First-principles data

V$_3$Nb$_3$Pt$_2$ [R32], constrained to the Ta$_3$Nb$_3$Pt$_2$ lattice by GGA-PBEsol -> magnetization M 0.13 Bohr magnetons per atom
MnSeF [P3m1], +1.5% [11$\bar{2}$0]/[1$\bar{1}$00] shear strain by r2SCAN+rVV10 -> lowest q = 0 optical phonon frequency ν$_{opt}$ (minus sign if imaginary) 147.0 1/cm
Ti$_2$Mo$_2$S$_5$Te$_3$ [P3m1], +1.5% axial strain in the [1$\bar{1}$00] direction by r2SCAN+D3(BJ) -> average lateral strain -0.471 %
LiRhNiIn [F$\bar{4}$3m] by MACE-MPA-0 (machine-learned potential) (remark: without LO-TO splitting) -> ω$_{max}$(Γ) 342 1/cm
CaScCu$_2$Pb$_2$ [P$\bar{3}$m1] by HSE06 hybrid DFT (remark: without LO-TO splitting) -> ω$_{max}$(Γ) 212 1/cm
Cu$_2$ZnHfS$_4$ [I$\bar{4}$2m], (001) biaxial strain, ε = -0.8% by GGA-PBEsol -> mean atomic volume 19.1 Å^3/atom
Hf$_3$Zr$_2$S$_6$Se$_4$ [P3m1] by HSE06+D3(BJ) -> calculated E$_g$ (direct) 1.385 eV, directionally averaged hole effective mass (harmonic mean) 0.273 m_e, Hill-averaged shear modulus G$_H$ 32.43 GPa, E$_{VRH}$ 78.41 GPa, elastic stiffness constant C$_{11}$ 145.8 GPa, elastic stiffness constant C$_{12}$ 27.34 GPa
SnO$_2$ [P2$_1$] by r2SCAN meta-GGA -> lowest q = 0 optical phonon frequency ν$_{opt}$ (minus sign if imaginary) -34.19 1/cm, one-third of the trace of the high-frequency dielectric tensor 2.788, directionally averaged long-wavelength refractive index 1.670; vs measured: SnO2 (rutile, P42/mnm): electronic permittivity 3.92 (low temperature); SnO2 (tetragonal, P42/mnm): refractive index 1.997 (293 K)
BaSrZn$_2$Sn$_2$ [P$\bar{3}$m1] by rev-vdW-DF2 -> mean atomic volume 29.4 Å^3/atom
Ba$_4$As$_2$HBr [R$\bar{3}$m], (0001) biaxial strain, ε = +1.5% by SevenNet-0 (machine-learned potential) -> lowest q = 0 optical phonon frequency ν$_{opt}$ (minus sign if imaginary) 33.38 1/cm
Zn2SnGeN4 [I-4] by GGA-PBEsol (remark: doubtful) -> one-third of the trace of the high-frequency dielectric tensor 7.427, average κ$_L$ at 300 K 44.25 W m-1 K-1, κ$_L$ (⊥ c, 300 K) 43.13 W m-1 K-1, lattice thermal conductivity κ$_L$ along c at 300 K 46.48 W m-1 K-1, directionally averaged lattice thermal conductivity at 300 K without isotope scattering 48.16 W m-1 K-1, directionally averaged long-wavelength refractive index 2.725
Y$_3$GaO$_6$ [R3] by PET-OMAD-S (machine-learned potential) -> mean atomic volume 12.9 Å^3/atom
CaV$_2$O$_5$ [Pmmn] by PBEsol+DMFT -> calculated band-gap energy 0.61 eV
NiPt$_5$Cu$_4$Ga$_2$ [C2/m], under 8 GPa pressure by HSE06 hybrid DFT -> density of electronic states g(E) within roughly 0.4 eV on either side of the Fermi level 0.260 states/eV per atom
AgZn$_2$InSe$_4$ [I$\bar{4}$2m], (001) biaxial strain, ε = -4.5% by HSE06 hybrid DFT -> out-of-plane strain ε$_⊥$ for the (001) orientation 5.526 %
CuIr3 [Cmmm], +1.2% uniaxial strain along [100] by optB88-vdW -> calculated band-gap energy 0.00 eV